Relaxed structures from a DFT study of these cases:
- perovskite CaTiO3 with 6 Nd for Ca and 6 Al for Ti in 8 formula units; one quasi-random cell, stress-free
- perovskite NdAlO3; stress-free

They can include metastable forms, forms that only their symmetry keeps from distorting, and reference structures, such as a clean host or a free molecule. Many lattices were held, and may come from another functional. Learned potentials proposed many of the starting structures, and made any amorphous part.

A crystal, started in the perovskite structure (6 Al, 2 Ca, 6 Nd, 24 O and 2 Ti atoms), loosely relaxed in PBEsol with the lattice free:
40
Lattice="7.5292 0.0127 -0.0073 0.0127 7.5421 0.0121 -0.0073 0.0121 7.5437" pbc="T T T"
Nd 3.68 3.704 0.049
O 5.991 0.018 1.617
O 3.749 1.616 1.61
O 0.013 5.27 1.707
Ti 5.687 1.906 1.824
Ti 5.699 5.668 1.835
O 1.566 7.547 1.805
Al 1.859 1.888 1.859
Al 1.869 5.665 1.869
O 2.216 3.775 1.999
O 5.297 3.787 2.107
O 3.755 6.011 2.077
O 0.012 2.144 2.214
Nd 0.056 0.073 3.738
O 5.383 1.68 3.773
O 2.126 1.799 3.772
Nd 0.039 3.88 3.823
O 1.645 5.755 3.766
O 5.893 5.911 3.771
Nd 3.708 3.705 3.901
Nd 3.73 7.518 3.896
O 7.516 1.759 5.392
O 5.785 3.808 5.384
O 3.754 5.55 5.407
O 1.735 3.796 5.546
O 2.039 0.022 5.722
Al 1.846 1.91 5.684
Al 5.656 1.918 5.657
Al 1.847 5.679 5.682
Al 5.667 5.693 5.667
O 5.42 0.035 5.852
O 3.753 2.089 5.869
O 7.521 5.843 5.873
Ca 0.066 0.124 7.392
Ca 0.055 3.843 7.373
O 1.648 2.031 7.543
O 5.87 2.196 7.515
O 5.343 5.476 7.517
O 2.143 5.586 7.548
Nd 3.701 7.467 7.523

A crystal, started in the perovskite structure (Al3CaNd3TiO12), relaxed in PBEsol with the lattice free:
{"group": "Pm", "cell": {"a": 7.537, "b": 7.529, "c": 7.554, "beta": 90.02}, "sites": [["Al", "2c", 0.2489, 0.2493, 0.2484], ["Al", "2c", 0.7517, 0.2498, 0.7511], ["Al", "2c", 0.7549, 0.2504, 0.2448], ["Ca", "1a", 0.9975, 0, 0.0269], ["Ca", "1b", 0.9804, 0.5, 0.9876], ["Nd", "1a", 0.0064, 0, 0.4983], ["Nd", "1a", 0.516, 0, 0.5064], ["Nd", "1a", 0.521, 0, 0.0137], ["Nd", "1b", 0.4981, 0.5, 0.0006], ["Nd", "1b", 0.5035, 0.5, 0.4806], ["Nd", "1b", 0.9834, 0.5, 0.4799], ["O", "1a", 0.1999, 0, 0.7885], ["O", "1a", 0.2739, 0, 0.2082], ["O", "1a", 0.7276, 0, 0.2744], ["O", "1a", 0.7798, 0, 0.711], ["O", "1b", 0.2361, 0.5, 0.297], ["O", "1b", 0.2969, 0.5, 0.7146], ["O", "1b", 0.7111, 0.5, 0.7749], ["O", "1b", 0.7744, 0.5, 0.2237], ["O", "2c", 0.0019, 0.2263, 0.2747], ["O", "2c", 0.2336, 0.296, 0.0021], ["O", "2c", 0.2702, 0.2071, 0.499], ["O", "2c", 0.5011, 0.2746, 0.2298], ["O", "2c", 0.5014, 0.2079, 0.7689], ["O", "2c", 0.7296, 0.2779, 0.4974], ["O", "2c", 0.768, 0.22, 0.9981], ["O", "2c", 0.9971, 0.2913, 0.7234], ["Ti", "2c", 0.244, 0.2501, 0.7563]]}

A crystal, started in the perovskite structure (Al3CaNd3TiO12), relaxed in r2SCAN+rVV10 with the lattice free:
{"group": "Pm", "cell": {"a": 7.54, "b": 7.52, "c": 7.551, "beta": 90.2}, "sites": [["Al", "2c", 0.2486, 0.2494, 0.2481], ["Al", "2c", 0.7518, 0.2497, 0.7512], ["Al", "2c", 0.7549, 0.2503, 0.2449], ["Ca", "1a", 0.9919, 0, 0.0216], ["Ca", "1b", 0.9857, 0.5, 0.9957], ["Nd", "1a", 0.0008, 0, 0.4945], ["Nd", "1a", 0.5125, 0, 0.5002], ["Nd", "1a", 0.5156, 0, 0.0101], ["Nd", "1b", 0.5045, 0.5, 0.0036], ["Nd", "1b", 0.5079, 0.5, 0.4838], ["Nd", "1b", 0.9885, 0.5, 0.4836], ["O", "1a", 0.2036, 0, 0.7909], ["O", "1a", 0.2726, 0, 0.2104], ["O", "1a", 0.7308, 0, 0.2712], ["O", "1a", 0.7817, 0, 0.7178], ["O", "1b", 0.2372, 0.5, 0.2943], ["O", "1b", 0.2931, 0.5, 0.7118], ["O", "1b", 0.7102, 0.5, 0.7696], ["O", "1b", 0.7707, 0.5, 0.2272], ["O", "2c", 0.0016, 0.229, 0.266], ["O", "2c", 0.2419, 0.2946, 0.0026], ["O", "2c", 0.2622, 0.208, 0.4981], ["O", "2c", 0.5014, 0.2712, 0.238], ["O", "2c", 0.5019, 0.2093, 0.761], ["O", "2c", 0.7378, 0.2737, 0.4977], ["O", "2c", 0.7593, 0.2253, 0.9983], ["O", "2c", 0.9967, 0.291, 0.732], ["Ti", "2c", 0.244, 0.2502, 0.7561]]}

A crystal, started in the perovskite structure (Al3CaNd3TiO12), relaxed in LDA with the lattice free:
{"group": "Pm", "cell": {"a": 7.476, "b": 7.46, "c": 7.489, "beta": 90.13}, "sites": [["Al", "2c", 0.2488, 0.2495, 0.2483], ["Al", "2c", 0.7517, 0.2497, 0.751], ["Al", "2c", 0.7551, 0.2504, 0.2446], ["Ca", "1a", 0.9958, 0, 0.0266], ["Ca", "1b", 0.9813, 0.5, 0.9886], ["Nd", "1a", 0.0046, 0, 0.4974], ["Nd", "1a", 0.5151, 0, 0.5039], ["Nd", "1a", 0.5194, 0, 0.0124], ["Nd", "1b", 0.4997, 0.5, 0.0016], ["Nd", "1b", 0.5052, 0.5, 0.4821], ["Nd", "1b", 0.9854, 0.5, 0.4809], ["O", "1a", 0.2001, 0, 0.7907], ["O", "1a", 0.273, 0, 0.2083], ["O", "1a", 0.7296, 0, 0.2733], ["O", "1a", 0.78, 0, 0.713], ["O", "1b", 0.2375, 0.5, 0.2969], ["O", "1b", 0.2957, 0.5, 0.7134], ["O", "1b", 0.7104, 0.5, 0.7729], ["O", "1b", 0.7731, 0.5, 0.2239], ["O", "2c", 0.002, 0.2272, 0.2721], ["O", "2c", 0.2358, 0.2969, 0.0026], ["O", "2c", 0.2674, 0.2069, 0.4989], ["O", "2c", 0.5013, 0.2728, 0.2325], ["O", "2c", 0.5015, 0.2084, 0.7663], ["O", "2c", 0.7325, 0.2764, 0.4973], ["O", "2c", 0.7658, 0.2214, 0.998], ["O", "2c", 0.9967, 0.2919, 0.7261], ["Ti", "2c", 0.2439, 0.2501, 0.7563]]}
